First-principles data

LDA gives TiSnSe4 (No. 156) (+2.25% uniaxial strain along [0001]) an E_strain of 0.559 meV per atom and an applied uniaxial stress (σ > 0 for tension) of 0.607 GPa.

MACE-MPA-0 (machine-learned potential) predicts that TaIrAl2 (No. 119) (-1.2% uniaxial strain along [110]) has an E_strain of 1.524 meV per atom and an applied uniaxial stress (σ > 0 for tension) of -2.698 GPa.

LDA gives ordered Sn0.1Si0.4Ge0.5 (No. 119) (-3.6% biaxial strain in the (001) plane) an E_strain of 28.81 meV per atom and an average in-plane normal stress (+ tensile, − compressive) of -6.109 GPa.

PET-OMAD-S (machine-learned potential) predicts that Al2PAs (R3m) (+3% uniaxial strain along [0001], other dimensions held) has an E_strain of 8.504 meV per atom and an applied uniaxial stress (σ > 0 for tension) of 4.109 GPa.

PBE+D3(BJ) gives CsLaNF (No. 160) (+3% uniaxial strain along [11-20]) an E_strain of 5.068 meV per atom and an applied uniaxial stress (σ > 0 for tension) of 2.338 GPa.

PBEsol predicts that CuZn3Sn2 (No. 25) (+1% biaxial strain in the (100) plane) (remark: doubtful) has an E_strain of 1.200 meV per atom.

PBEsol gives ordered Sn0.5Si4.5C (No. 8) (-3% uniaxial strain along [010]) (remark: doubtful) an E_strain of 6.951 meV per atom.

CHGNet 0.3.0 (machine-learned potential) gives MgZn2O3 (No. 156) (-1% biaxial strain in the (0001) plane) an E_strain of 1.340 meV per atom and an average in-plane normal stress (+ tensile, − compressive) of -1.757 GPa.

PBEsol gives SnGeSiN4 (Pm) (-1% uniaxial strain along [100]) an E_strain of 0.553 meV per atom and an applied uniaxial stress (σ > 0 for tension) of -1.208 GPa.

Stillinger-Weber (force field) predicts that wurtzite gallium mononitride (+2% biaxial strain in the (0001) plane, other dimensions held) has an E_strain of 13.86 meV per atom and an average in-plane normal stress (+ tensile, − compressive) of 9.356 GPa.

PET-OMAD-S (machine-learned potential) predicts that ordered Zr0.75Ti0.25N (No. 47) (-1.6% biaxial strain in the (010) plane) has an E_strain of 11.19 meV per atom and an average in-plane normal stress (+ tensile, − compressive) of -10.41 GPa.

SevenNet-0 (machine-learned potential) predicts that α-elemental gallium (-3.6% biaxial strain in the (001) plane, other dimensions held) (remark: doubtful: it relaxed to a cell whose proportions differ from the given one's by over 8%) has an E_strain of 16.28 meV per atom and an average in-plane normal stress (+ tensile, − compressive) of -4.050 GPa.

PBEsol gives a two-dimensional crystal of ordered W0.5Mo0.5O3 (-0.8% biaxial strain in its plane) an E_strain of 2.473 meV per atom and a mean in-plane 2D stress (positive = tensile) of -2.466 N/m.

PBE predicts that Tl3NbSe4 (No. 217) (-2% biaxial strain in the (110) plane) has an E_strain of 2.310 meV per atom and an average in-plane normal stress (+ tensile, − compressive) of -0.556 GPa.

AM05 gives ordered Al0.75In0.25P (No. 38) (+2.25% uniaxial strain along [100], other dimensions held) an E_strain of 4.966 meV per atom and an applied uniaxial stress (σ > 0 for tension) of 3.115 GPa.

SevenNet-0 (machine-learned potential) gives Pd2As (No. 36) (+1.5% biaxial strain in the (001) plane, other dimensions held) an E_strain of 4.135 meV per atom and an average in-plane normal stress (+ tensile, − compressive) of 2.242 GPa.

PBE predicts that ordered Mg0.25Zn0.75S0.5Se0.5 (No. 156) (-2.25% uniaxial strain along [0001], other dimensions held) has an E_strain of 4.052 meV per atom and an applied uniaxial stress (σ > 0 for tension) of -2.587 GPa.

PBEsol predicts that ordered Sn1.5Ge1.5N4 (No. 174) (-3% biaxial strain in the (0001) plane) has an E_strain of 18.51 meV per atom and an average in-plane normal stress (+ tensile, − compressive) of -7.122 GPa.

PBE gives Pb3HfTi2O9 (P-3m1) (-3% biaxial strain in the (10-10) plane, other dimensions held) (remark: doubtful) an E_strain of 25.06 meV per atom.

non-SCC DFTB (tight binding) gives silicon(IV) oxide (SiO2) (No. 5) (-1% biaxial strain in the (001) plane) an E_strain of 1.180 meV per atom and an average in-plane normal stress (+ tensile, − compressive) of -1.178 GPa.

MACE-MPA-0 (machine-learned potential) predicts that Zn2SnSiO6 (R3) (+1.2% biaxial strain in the (0001) plane) has an E_strain of 3.532 meV per atom and an average in-plane normal stress (+ tensile, − compressive) of 4.370 GPa.

PET-MAD-S 1.6 (machine-learned potential) predicts that zirconium(IV) oxide (ZrO2) (No. 29) (+3% uniaxial strain along [010], other dimensions held) has an E_strain of 12.52 meV per atom and an applied uniaxial stress (σ > 0 for tension) of 11.54 GPa.

PBEsol predicts that ordered CdS0.5Se0.25Te0.25 (No. 156) (+3.6% shear strain between [0001] and [1-100]) has an E_strain of 1.359 meV per atom and a stress in shear of 0.432 GPa.

MACE-MPA-0 (machine-learned potential) gives thortveitite-type cadmium diarsenate (No. 12) (-2.4% uniaxial strain along [001]) an E_strain of 1.882 meV per atom and an applied uniaxial stress (σ > 0 for tension) of -1.690 GPa.